Simulation summary

When the B–Cu pair (neutral atoms, isolated) (lowest-energy state found, zero impact parameter, as a function of c.m. collision energy) is calculated with scalar-relativistic ωB97M-V (remark: not checked against measurements), the distance of closest approach (at 1 eV) is 1.386 Å, the distance of closest approach (at 3 eV) is 1.298 Å, the distance of closest approach (at 10 eV) is 1.121 Å, the distance of closest approach (at 30 eV) is 0.909 Å, the distance of closest approach (at 100 eV) is 0.688 Å and the distance of closest approach (at 300 eV) is 0.508 Å.
We ran scalar-relativistic PBE0 on an isolated pair of neutral Cl and Ba atoms (lowest electronic state found, head-on collision, by centre-of-mass energy) (remark: not checked against measurements) and found that its distance of closest approach (at 1000 eV) is 0.592 Å and its distance of closest approach (at 3000 eV) is 0.4014 Å.